DFT results

| compound | space group | case | theory | κ_L,a [W m-1 K-1] | κ_L,b [W m-1 K-1] | lattice thermal conductivity along the c axis [W m-1 K-1] |
|---|---|---|---|---|---|---|
| Hf2(CN2)N2 | P-3m1 | at 300 K | r2SCAN | 3.8 | 3.8 | 3.0 |